First-principles data

[r2SCAN] OsPS [P21/c]: elastic constant (C44) = 126 GPa, elastic constant (C55) = 120 GPa, elastic constant (C66) = 143 GPa, elastic constant (C15) = 27.9 GPa, elastic constant (C25) = -14.3 GPa, elastic constant (C35) = -24.5 GPa
[r2SCAN] B2 CdSc: permittivity at 633 nm (ε1) = 0.00, permittivity at 633 nm (ε2) = 15